1. ordered MgTe0.5S0.5 in P-4m2, no. 115: r2SCAN density ρ 3.126 g/cm3, ⟨d_NN⟩ 2.564 Å, average bond length from Te to its 4 closest atoms 2.748 Å, average bond length from S to its 4 closest atoms 2.502 Å